DFT-r2SCAN gives interstitial H at the Σ5 (210)[001] symmetric tilt grain boundary in rock-salt TiN (area per solute atom of 0.80 nm²) (remark: not checked against measurements) a ΔE_seg for the preferred segregation site, vs an interstitial site in bulk TiN (<0 = bound) of -2.80 eV.